| formula | space group | theory | remark | bulk over shear modulus | longitudinal sound speed [km/s] | transverse sound speed [km/s] | mean sound speed [km/s] | Debye temperature [K] | minimum lattice thermal conductivity [W/(m K)] |
|---|---|---|---|---|---|---|---|---|---|
| Sc3In2Te6 | #12 | r2SCAN+rVV10 | metallic, and in good metals electrons carry most of the heat | 1.54 | 3.49 | 2.06 | 2.28 | 217 | 0.43 |
| NH4FeBr3 | #1 | r2SCAN+U+rVV10 | - | 2.71 | 2.78 | 1.38 | 1.55 | 182 | 0.48 |
| Sr8AuBi5 | #82 | r2SCAN+rVV10 | - | 1.76 | 2.97 | 1.69 | 1.88 | 169 | 0.32 |
| NiSnTeO6 | #163 | r2SCAN+U | - | 2.08 | 6.08 | 3.29 | 3.67 | 485 | 1.4 |
| Nb2CuAl3 | #194 | r2SCAN | metallic, and in good metals electrons carry most of the heat | 1.34 | 7.32 | 4.48 | 4.95 | 596 | 1.5 |
| AgP10 | #2 | r2SCAN+rVV10 | - | 1.62 | 3.99 | 2.32 | 2.58 | 275 | 0.62 |
| xenotime YPO4 | I41/amd | r2SCAN | - | 2.29 | 7.46 | 3.92 | 4.38 | 570 | 1.6 |
| Ba2SrBi2 | #72 | r2SCAN+rVV10 | - | 2.25 | 2.68 | 1.41 | 1.58 | 131 | 0.24 |
| Ti3Fe2Rh | #123 | r2SCAN | metallic, and in good metals electrons carry most of the heat | 1.92 | 6.06 | 3.36 | 3.74 | 465 | 1.2 |
| Fe3Ni5 | #65 | r2SCAN | metallic, and in good metals electrons carry most of the heat | 2.17 | 6.12 | 3.27 | 3.65 | 489 | 1.4 |
| hilgardite-type Pb2B5O9Br | - | r2SCAN | - | 1.69 | 4.99 | 2.87 | 3.18 | 406 | 1.1 |
| FeCo2Rh9 | #123 | r2SCAN | metallic, and in good metals electrons carry most of the heat | 2.09 | 5.98 | 3.23 | 3.60 | 452 | 1.2 |
| Y7Cu3 | #186 | r2SCAN | metallic, and in good metals electrons carry most of the heat | 2.82 | 3.92 | 1.92 | 2.16 | 215 | 0.48 |
| Ba2MgBiSb | Cmc21 | r2SCAN+rVV10 | - | 1.77 | 3.17 | 1.80 | 2.00 | 176 | 0.33 |
| CrTa4Se4 | #55 | r2SCAN+rVV10 | metallic, and in good metals electrons carry most of the heat | 1.57 | 2.74 | 1.61 | 1.79 | 189 | 0.42 |
| C15H11ClO | #2 | r2SCAN+rVV10 | - | 2.39 | 3.67 | 1.90 | 2.13 | 296 | 0.91 |
| Ba3NF3 | #11 | r2SCAN | - | 2.28 | 3.85 | 2.03 | 2.27 | 238 | 0.55 |
| FeNi6Cu | #187 | r2SCAN | metallic, and in good metals electrons carry most of the heat | 2.41 | 5.95 | 3.07 | 3.44 | 463 | 1.4 |
| Fe7(AsO4)6 | #2 | r2SCAN+U | - | 2.18 | 6.07 | 3.24 | 3.62 | 467 | 1.3 |
| Al4Sb2O9 | #55 | r2SCAN | - | 1.55 | 7.04 | 4.15 | 4.60 | 603 | 1.7 |
| La2YAlO | #123 | r2SCAN | metallic, and in good metals electrons carry most of the heat | 1.76 | 4.81 | 2.74 | 3.04 | 313 | 0.68 |
| C9H9CuIN3 | #2 | r2SCAN+rVV10 | - | 2.33 | 3.02 | 1.58 | 1.76 | 237 | 0.70 |
| Y3In5O12 | #230 | r2SCAN | - | 2.46 | 5.91 | 3.03 | 3.40 | 422 | 1.2 |
| C8H8O4W | #41 | r2SCAN+rVV10 | - | 2.16 | 2.54 | 1.36 | 1.52 | 203 | 0.59 |
| Ba2CaIn2Bi4 | #12 | r2SCAN+rVV10 | metallic, and in good metals electrons carry most of the heat | 2.16 | 2.62 | 1.40 | 1.56 | 143 | 0.28 |
| CaRuSi2 | P21/m | r2SCAN | metallic, and in good metals electrons carry most of the heat | 2.02 | 6.52 | 3.56 | 3.97 | 451 | 1.1 |
| MnAsSe | #14 | r2SCAN | metallic, and in good metals electrons carry most of the heat | 2.39 | 4.39 | 2.27 | 2.55 | 275 | 0.65 |
| Sc2VInC | #123 | r2SCAN | metallic, and in good metals electrons carry most of the heat | 1.32 | 6.65 | 4.09 | 4.51 | 521 | 1.2 |
| Pt5Ga | #65 | r2SCAN | metallic, and in good metals electrons carry most of the heat | 3.89 | 4.18 | 1.83 | 2.06 | 249 | 0.71 |
| Ti4VGa3 | #140 | r2SCAN | metallic, and in good metals electrons carry most of the heat | 1.61 | 6.26 | 3.65 | 4.05 | 480 | 1.2 |
| Er2Ru3Ge5 | #72 | r2SCAN | metallic, and in good metals electrons carry most of the heat | 2.00 | 5.13 | 2.81 | 3.14 | 361 | 0.90 |
| CaGaF5 | #15 | r2SCAN | - | 2.34 | 6.11 | 3.19 | 3.57 | 441 | 1.2 |